Calculated properties

[DFT (r2SCAN)] sulvanite-type Cu3VTe4, neutral Cu vacancy defect, Cu-rich: formation energy = 0.8 eV
[DFT (r2SCAN)] Sc3TaN4 (space group Cmmm, #65), neutral N vacancy defect, N-rich: formation energy = 3.9 eV
[DFT (r2SCAN)] Ti4GaN2 (space group Cmcm), neutral N vacancy, N-rich: formation energy = 4.5 eV
[DFT (r2SCAN)] CsCuSe4 (space group P2_12_12_1, #19), neutral Cu vacancy defect, Cu-rich: formation energy = 1.1 eV
[r2SCAN+rVV10] Y4PtS2 (space group Cmcm, #63), neutral Y vacancy defect, Y-rich: formation energy = 2.4 eV
[DFT (r2SCAN)] YWN2 (space group P63/mmc), neutral W vacancy, W-rich: formation energy = 1.0 eV
[DFT (r2SCAN)] V2RuN (space group P63/mmc), neutral N vacancy, N-rich: formation energy = 3.1 eV
[DFT (r2SCAN)] Ba2MnO4 (space group I4/mmm, #139), neutral O vacancy defect, O-rich: formation energy = 2.3 eV
[r2SCAN+rVV10] Hg2ZnTe3 (space group Cc, #9), neutral Hg vacancy defect, Hg-rich: formation energy = 1.2 eV
[DFT (r2SCAN)] YSc2N3 (space group P-3m1), neutral N vacancy, N-rich: formation energy = 2.9 eV
[DFT (r2SCAN)] BaGe4O9 (space group P321, #150), neutral O vacancy defect, O-rich: formation energy = 3.6 eV
[DFT (r2SCAN)] BaGa2Se4 (space group Cccm, #66), neutral Ga vacancy defect, Ga-rich: formation energy = 4.3 eV
[DFT (r2SCAN)] LaIr2 (space group Fd-3m, #227), neutral Ir vacancy defect, Ir-rich: formation energy = 2.0 eV
[r2SCAN+rVV10] HgGeSb2 (space group I-42d, #122), neutral Hg vacancy defect, Hg-rich: formation energy = 0.7 eV
[DFT (r2SCAN)] Ca2Pd4As3 (space group P-62m), neutral Ca vacancy, Ca-rich: formation energy = 2.9 eV
[r2SCAN+rVV10] Ba3BiAs4 (space group Immm, #71), neutral Bi vacancy defect, Bi-rich: formation energy = 1.2 eV
[DFT (r2SCAN)] TaRu2Be (space group Fm-3m), neutral Ta vacancy, Ta-rich: formation energy = 3.6 eV
[DFT (r2SCAN)] YCuTe2 (space group P2/m, #10), neutral Cu vacancy defect, Cu-rich: formation energy = -0.1 eV
[DFT (r2SCAN)] AgSbS (space group Pnma), neutral S vacancy, S-rich: formation energy = 1.1 eV
[DFT (r2SCAN)] Ba2MnRuO6 (space group R-3m), neutral O vacancy, O-rich: formation energy = 3.1 eV
[DFT (r2SCAN)] CaPtZn2 (space group Cmcm, #63), neutral Ca vacancy defect, Ca-rich: formation energy = 2.5 eV
[r2SCAN+rVV10] β-Ga2Se3 (space group Cc, #9), neutral Ga vacancy defect, Ga-rich: formation energy = 3.3 eV
[DFT (r2SCAN)] MgBeSe2 (space group I-42d, #122), neutral Mg vacancy defect, Mg-rich: formation energy = 5.2 eV
[r2SCAN+rVV10] orthorhombic Sb2S3, neutral S vacancy defect, S-rich: formation energy = 1.7 eV